Simulation summary

Task: estimate the DFT (r2SCAN) result for the (100) facet of AgIBr2 (C2/m, #12) (3.7 Å thick).
Answer: electron affinity 4.53 eV

Q: What does DFT (r2SCAN) give for the (11-20) facet of ScInSe2 (R-3m, #166) (9.6 Å thick)?
A: The electron affinity is 3.61 eV.

Task: estimate the mBEEF result for the (11-20) facet of SrMg2P2 (P-3m1, #164) (10.7 Å thick).
Answer: electron affinity 2.64 eV

Task: estimate the vdW-DF3-opt2 result for the (100) facet of ordered Mg0.5Zn0.5Te (Pna2_1, #33) (11.4 Å thick).
Answer: electron affinity 3.70 eV

Q: What does DFT (PBEsol) give for a neutral O vacancy in a sheet of SrO4Cl2 (28-atom cell) (remark: doubtful)?
A: The electron affinity is 2.35 eV.

Q: What does r²SCAN+D3(BJ) give for a two-dimensional structure of ordered Sb2SSe0.5Te1.5 (Cm, #8) (layer count 1) (remark: doubtful)?
A: The electron affinity is 4.92 eV.

Task: estimate the DFT (r2SCAN) result for a two-dimensional structure of MgSb2F8.
Answer: electron affinity 1.18 eV

Q: What does hybrid DFT (HSE06) give for the (11-20) facet of ordered In0.4Ga0.6P0.2Sb0.8 (R3m, #160) (8.7 Å thick)?
A: The electron affinity is 3.68 eV.